Simulation summary

At the r2SCAN on r2SCAN+rVV10 geometries level, a surface Mo atom (bonded to 10 Mo, and to C of the adsorbate; level with the adsorbate-free surface's top heavy atom) beside the adsorbed product of the step Ru(dmbd)(CO)3 → Ru(dmbd)(CO)2* + CO* (dmbd = 2,3-dimethylbutadiene) on bare Mo(110) (coverage 0.89 per nm²) (remark: the product may have lower forms) shows a Bader charge on Mo in the ground state of 0.30 e and a Bader charge of Mo with the core hole (hole charge included) of -0.17 e.